## Rb4BaSi3O9 [Ama2]
r²SCAN shifted to the HSE06 gap results
direct absorption onset at α = 1 μm⁻¹: 6.63 eV
theoretical excess of the optical onset over the energy gap: 0.75 eV
direct absorption onset at α = 10 μm⁻¹: 7.53 eV
direct-transition absorption coefficient α(589 nm): 0.00 per μm
ideal PCE at 0.5 μm absorber thickness (direct transitions only): 0.0 %